Computed values

Calculations on YTaO₄ in P4̄m2 (pressure: 1.5 GPa) with PBEsol yield a volume strain εV of -0.776 %.
Calculations on Mg3CTe in Pm-3m (+1.2% biaxial strain in the (001) plane) with GW (G0W0 from PBE) yield a calculated energy band gap of 1.10 eV.
Calculations on LiPt2S3 in R-3m with PBEsol yield a volumetric mass density of 7.344 g/cm3, a nearest-neighbor distance averaged over all atoms of 2.415 Å, a lattice constant a of 7.031 Å, a lattice parameter c of 15.63 Å and an average distance from the Li site to its 6 nearest neighbors of 2.879 Å.
With PBE, we obtain for MnFe2Ru2Ni7 in Pmmm a volumetric mass density of 9.250 g/cm3, a nearest-neighbor distance averaged over all atoms of 2.515 Å, a lattice constant a of 3.575 Å, a unit cell dimension b of 3.657 Å, a lattice parameter c of 10.70 Å and an average distance from the Ru site to its 12 nearest neighbors of 2.558 Å.
Calculations on Sr₂HfTiO₆ in P4/mmm with MACE-MPA-0 (machine-learned potential) yield an isotropic shear modulus μ (Hill approximation) of 101.2 GPa, a Hill Young's modulus EH of 252.8 GPa, a C11 of 300.9 GPa, a C12 of 112.9 GPa, a C13 of 89.70 GPa and a C33 of 324.1 GPa.
With PBEsol, we obtain for a sheet of Cd2ZnCl6 a valence band maximum below the vacuum level of 7.93 eV.
Calculations on VSi in Cmmm with LAK (remark: doubtful: it includes the strain energy of another functional's geometry) yield a heat of formation of -0.26 eV per atom.
Calculations on SnSi₆C₇ in R3m (-1.5% axial strain in the [112̄0] direction) with PET-MAD-S 1.6 (machine-learned potential) yield a ΔE vs. the undeformed cell of 3.156 meV/atom and a σ_uniaxial (tensile > 0) of -6.045 GPa.